Simulation summary

| Crystal | Symmetry | System | Method | Remark | Surface energy [J/m²] |
|---|---|---|---|---|---|
| tetragonal Ti2CrRh | P4/mmm, #123 | (1 1 0)-oriented surface, 8.5-Å-thick slab | r2SCAN+rVV10 | - | 2.39 |
| monoclinic RuNi4Al5 | C2/m, #12 | (1 0 0)-oriented surface, 5.9-Å-thick slab | MACE-MPA-0 (machine-learned potential) | - | 1.97 |
| LaY4Al2 | R-3m | (10-11) surface, 9.0 Å film | PBEsol | - | 1.20 |
| monoclinic Fe2Hf3Si4 | C2/m, #12 | (0 1 0)-oriented surface, 3.9-Å-thick slab | MACE-MPA-0 (machine-learned potential) | - | 2.03 |
| hexagonal CaLaPt4In2 | P-6m2, #187 | (11-20)-oriented surface, 9.2-Å-thick slab | PET-OMAD-S (machine-learned potential) | - | 1.03 |
| hexagonal Pt2Te | P6_3/mmc, #194 | (0001)-oriented surface, 4.3-Å-thick slab | r2SCAN+SOC | - | 2.13 |
| Ti2Ni2GeSi | Pmc21 | (110) surface, 9.7 Å film | r2SCAN | - | 2.74 |
| trigonal Ti2SnO6 | P-31m, #162 | (11-20)-oriented surface, 10.0-Å-thick slab | r2SCAN | - | 1.23 |
| tetragonal lead ferrotantalate (Pb2FeTaO6) | I4/m, #87 | (1 0 0)-oriented surface, 8.4-Å-thick slab | r2SCAN | not the ground state | 1.09 |
| monoclinic rubidium trichlorostannate (RbSnCl3) | P2_1/m, #11 | (0 0 1)-oriented surface, 7.8-Å-thick slab | PBEsol | - | 0.07 |
| monoclinic Ni4ZnO5 | C2/m, #12 | (1 0 0)-oriented surface, 12.8-Å-thick slab | MACE-MPA-0 (machine-learned potential) | not the ground state | 2.33 |
| K2NiF4-type Sr2VO4 | - | (1 0 0)-oriented surface, 5.7-Å-thick slab | PBEsol | doubtful | 1.19 |
| m-hafnium(IV) oxide | - | (1 1 0)-oriented surface, 10.8-Å-thick slab | r2SCAN+D3(BJ) | - | 1.83 |
| monoclinic Sc6AsS5 | C2/m, #12 | (0 1 0)-oriented surface, 5.5-Å-thick slab | SevenNet-0 (machine-learned potential) | - | 0.90 |
| tetragonal ordered CdS0.8Se0.2 | I-4, #82 | (1 0 0)-oriented surface, 18.6-Å-thick slab | r2SCAN | - | 0.79 |
| tetragonal TiW4 | I4/m, #87 | (1 1 0)-oriented surface, 5.0-Å-thick slab | PET-MAD-S 1.6 (machine-learned potential) | - | 4.10 |